DFT results

## Ir2Hf [No. 65]
r2SCAN results
lowest optical phonon at the zone centre (negative if imaginary): 78.97 cm⁻¹